Computed values

Task: estimate the ωB97X-D3(BJ) result for RuOF$_4$ + HCOOH → RuO(HCOO)F$_3$ + HF (gas-phase protonolysis).
Answer: reacting Ru-F bond length in reactant 1 1.83 angstrom, Mayer bond order (MBO) of the reactive Ru–F bond in the first reactant 0.83, Hirshfeld stockholder charge of the first reactant's ruthenium atom 1.00 e, d(H–O) of the reacting bond in the second reactant 0.97 angstrom and second-reactant Mayer bond order for the H–O bond that undergoes reaction 0.95